formula  symmetry  system  functional  remark  lowest principal value of the saddle's elastic dipole less the ground state's orientation average (positive if it expands the crystal) [eV]  middle principal value of the saddle's elastic dipole less the ground state's orientation average (positive if it expands the crystal) [eV]  highest principal value of the saddle's elastic dipole less the ground state's orientation average (positive if it expands the crystal) [eV]
rutile germanium dioxide  -  beryllium hopping between interstitial positions, path: the lowest for long-range travel along one line, charge +2  GGA-PBEsol  not checked against measurements  -3.2  -0.2  3.0
bixbyite yttrium oxide  -  gallium hopping between interstitial positions, path: the lowest for long-range travel, charge +3  r²SCAN  not checked against measurements  -11.2  -0.7  2.0
theta-Al2O3  C2/m  In migration by the interstitial mechanism, path: the lowest for long-range travel along one line, charge +1  GGA-PBEsol  a rival form or path lies close; not checked against measurements  -26.9  -5.8  10.7
GaAs (gallium arsenide)  -  argon hopping between interstitial positions, path: the lowest for long-range travel, charge 0  GGA-PBEsol  the same calculation in r2SCAN missed its lab check  -2.0  -0.7  9.0
MgO (magnesium oxide)  -  palladium hopping between interstitial positions, path: the lowest for long-range travel, charge 0  r²SCAN  not checked against measurements  -3.4  0.3  4.7
AlAs (aluminum arsenide)  -  silver hopping between interstitial positions, path: the lowest for long-range travel, charge +1  HSE  a rival form or path lies close; not checked against measurements  -0.3  3.3  3.3
rhombohedral LaAlO3  R-3c  Ag migration by the interstitial mechanism, path: the lowest for long-range travel, charge +2  GGA-PBEsol  rough, as the host's stress is far from linear; the supercell may bias an open shell's anisotropy; depends on the cell's size; not checked against measurements  -1.2  5.4  11.4
hafnon (hafnium silicate)  -  tantalum hopping between interstitial positions, path: the lowest for long-range travel along one line, charge +2  r²SCAN  a rival form or path lies close; the supercell may bias an open shell's anisotropy; not checked against measurements  -8.8  2.7  7.5